La<sub>5</sub>Ru<sub>2</sub>Au [No. 140] by r2SCAN => field gradient Vzz (Ru) -4.54 ×10²¹ V/m², field gradient's asymmetry (Ru) 0.41, quadrupole coupling size (Ru) 50.5 MHz, highest NQR line (Ru) 14.7 MHz
Ba<sub>3</sub>PdZn<sub>3</sub> [No. 12] by r2SCAN => field gradient Vzz (Pd) -6.34 ×10²¹ V/m², field gradient's asymmetry (Pd) 0.84, quadrupole coupling size (Pd) 101 MHz, highest NQR line (Pd) 27.5 MHz